Simulation summary

## one added water molecule, intact or split into two hydroxyls, in amorphous Ga-Zn oxide (Ga:Zn = 1:1), at a site beside a void where it rests at charge 0 as two hydroxyls, with O bonded to Zn at 2.01 Å, Zn at 2.04 Å, Zn at 2.07 Å, and O bonded to Zn at 1.95 Å, Zn at 1.97 Å, Zn at 2.15 Å
HSE06 results
remark: a learned potential made the glass; not checked against measurements, and a related check on crystals missed; one site in one model; includes a lasting rearrangement of the glass
E_2OH − E_molecule: -0.85 eV

## a-Ga₂O₃ + 1 H2O (incorporated molecularly or as 2 OH), at a site beside a void where it rests at charge 0 as two hydroxyls, with O bonded to Ga at 1.89 Å, Ga at 2.10 Å, and O bonded to Ga at 1.87 Å, Ga at 1.90 Å
DD-PBE0 results
remark: a learned potential made the glass; not checked against measurements, and a related check on crystals missed; one site in one model; includes a lasting rearrangement of the glass
E_2OH − E_molecule: -0.70 eV

## one added water molecule (whole or as two hydroxyls) in amorphous In-Ga-Zn oxide (In:Ga:Zn = 1:1:4), at a site beside a void where it rests at charge 0 as two hydroxyls, with O bonded to Zn at 2.06 Å, Zn at 2.14 Å, In at 2.20 Å, and O bonded to Zn at 2.06 Å, In at 2.20 Å
HISS results
remark: a learned potential made the glass; not checked against measurements, and a related check on crystals missed; one site in one model; includes a lasting rearrangement of the glass
E_2OH − E_molecule: -1.60 eV